one-shot HSE06 on r²SCAN+rVV10 orbitals and geometries run on a free-standing (010) film of 6 cation layers cut from monoclinic (P21/c) Hf0.5Zr0.5O2, Hf and Zr in alternate planes, with 2 × (O replaced by 2 F) on each face per 27 Å² cell (remark: this method missed its lab check; the k-mesh can miss a band edge) finished: depth of the bulk valence band maximum below the higher of the two surface vacuum levels = 9.78 eV, ionization energy from the bulk VBM at the surface with the lower vacuum level = 8.95 eV